Simulation summary

Calculations on β-gallium(III) selenide ([100]–[010] shear strain: +5.4%) with r2SCAN meta-GGA yield a mean nearest-neighbour distance of 2.383 Å, a shortest Ga–neighbor distance in the first coordination shell of 2.334 Å and a longest center-to-vertex distance in the Ga coordination polyhedron of 2.480 Å.

With DFT (PBEsol), we obtain for AlPt2Ti [P4/mmm, #123] a V/N of 15 Å³/atom.